According to PBEsol on r2SCAN geometries, a substitutional La impurity at the Ta site (La_Ta) in Ta4N5 [I4/m] (Δμ_i ≤ 0 and vacancy E_f ≥ 0 as the only bounds on the rich limits, no limits from other compounds) (remark: not checked against measurements) has a defect formation energy of dissolved La, Ta-rich chemical potentials, bulk La reference of 2.78 eV and a defect formation energy of dissolved La, N-rich chemical potentials, bulk La reference of -0.05 eV.
At the r2SCAN on r2SCAN+rVV10 geometries level, one He atom in amorphous As2Se3 network (lowest-energy site in one cell, centered 3.27 Å from the nearest atom of the pristine glass, shortest contact He–Se 3.38 Å) (remark: not checked against measurements; a learned potential made the glass) shows a solution energy E_sol (gas-phase reference, negative = bound) of 0.03 eV.
According to RPBE on r2SCAN geometries, a substitutional Rh impurity at the C site (Rh_C) in Ta2AlC [P6_3/mmc] (remark: not checked against measurements; the whole cell distorts, so it may depend on the cell's size) has a dissolution energy of Rh with bulk Rh and diamond as reference states of 5.51 eV.
At the DD-PBE0 on r2SCAN geometries level, an extra Ni atom in amorphous Ta2O5 (charge 0, mean over cells' lowest sites) (remark: not checked against measurements; a learned potential made the glass) shows a solution energy relative to a free Ni atom of -2.04 eV.